Simulation summary

Mg2ZrPt3 [P-3m1, No. 164], neutral platinum vacancy (V_Pt) (next to 5 Mg and 3 Zr), 36-atom cell, from the pure elements
functional: OFR2
remark: doubtful: it includes the strain energy of another functional's geometry
formation energy: 1.68 eV

Na5Cl4Br [C2/m, No. 12], (010) slab, 6.0 Å film
functional: DFT-HSE06
valence band maximum below the vacuum level: 6.75 eV

CaAu2AgZn2 [P-3m1, No. 164]
functional: DFT-r2SCAN
N(E) within ~0.4 eV of EF: 0.351 states/eV per atom

Ti3Rh2Au [P4/mmm, No. 123], niobium substituting for titanium (Nb_Ti) (next to 8 Rh and 4 Ti), 1 in 12
functional: DFT-r2SCAN
N(E) within ~0.4 eV of EF: 0.907 states/eV per atom
spin polarization near the Fermi level: 8.44 %
maximum local spin moment: 0.737 Bohr magnetons

Ga2SeS [R-3m, No. 166]
functional: GW (G₀W₀@r2SCAN)
calculated max. energy gap near EF: 2.298 eV
calculated energy of the lowest unoccupied state relative to the highest occupied state: 2.298 eV

Mg3Zn2In [P4/mmm, No. 123]
functional: PET-OMat-S (machine-learned potential)
volume per atom: 19.9 Å3/atom

Be2HgZn3Te6 [Cm, No. 8], sulfur substituting for tellurium (S_Te) (site 6 of 6), 1 in 18
functional: DFT-PBEsol
energy of substitution: -0.59 eV

Ti2W [P-3m1], neutral Ti-on-W antisite, 27-atom cell
functional: OFR2
N(E) within ~0.4 eV of EF: 1.410 states/eV per atom

Cu2ZnCl4 [I-42m, No. 121]
functional: PET-OMat-S (machine-learned potential)
modulus of rigidity (Hill average): 9.78 GPa
isotropic Young's modulus in the Voigt–Reuss–Hill (VRH) scheme: 25.61 GPa
elastic constant C11: 28.66 GPa
elastic constant C12: 16.52 GPa
elastic constant C13: 19.86 GPa
elastic constant C33: 33.25 GPa

Sc2PdGa3 [P63/mmc]
functional: DFT-r2SCAN
cell length a: 5.292 Å
c-axis length: 8.396 Å

RaSnF6 [R-3, No. 148], neutral lithium interstitial (Li_i), 24-atom cell
functional: EV93
cell spin magnetic moment: 1.004 Bohr magnetons
maximum local spin moment: 0.479 Bohr magnetons

Mg3S2Se [Immm, No. 71], (100) slab, 5.6 Å film
functional: DFT-r2SCAN
surface formation energy: 1.09 J m⁻²

BaPd6Si4 [P-6m2, No. 187]
functional: DFT-HSE06
N(E) within ~0.4 eV of EF: 0.319 states/eV per atom

Ta2NbAl2, (100)-oriented film, about 14 Å thick (on the ordered crystal's own axes), with Ga for the outermost Al
functional: DFT-HSE06
electron work function: 4.38 eV

CdZn2STe2 [P3m1, No. 156]
functional: DFT-HSE06
cell length a: 4.291 Å
c-axis length: 10.45 Å
volumetric mass density: 5.286 g/cm3
mean NN distance: 2.536 Å
minimum atomic pair distance r_min: 2.344 Å

Zr6AuSn [Pm-3, No. 200], indium substituting for tin (In_Sn), 1 in 4
functional: r2SCAN-L
N(E) within ~0.4 eV of EF: 0.891 states/eV per atom

HfTaNb [P3m1]
functional: DFT-r2SCAN
E_form: 0.06 eV/atom

Sc6Sn2Si [P31m], Nb substituting for Sc (12-fold site), 1 in 18
functional: DFT-r2SCAN
N(E) within ~0.4 eV of EF: 1.131 states/eV per atom

Ca2SnTe3 [Immm, No. 71]
functional: DFT-PBEsol
electron effective mass m*: 0.12 mₑ

Pb2SnS3 [Imm2, No. 44], (100) slab, 8.3 Å film
functional: TASK
valence band maximum below the vacuum level: 4.60 eV

Sr2Sc2O5 [C2/m, No. 12], (010) slab, 6.2 Å film
functional: SevenNet-0 (machine-learned potential)
surface formation energy: 0.87 J m⁻²

B1 strontium monosulfide
functional: rev-vdW-DF2
calculated energy gap: 2.79 eV
expt.: band gap = 4.1 eV (298 K)

CuCo2Te4 [I41/amd, No. 141], neutral copper on the cobalt site (Cu_Co), 28-atom cell
functional: r2SCAN+rVV10
N(E) within ~0.4 eV of EF: 0.420 states/eV per atom

BaTl2S2 [R-3m, No. 166], cadmium substituting for thallium (Cd_Tl), 1 in 14
functional: DFT-HSE06
remark: doubtful: it includes the strain energy of another functional's geometry
energy of substitution: 0.77 eV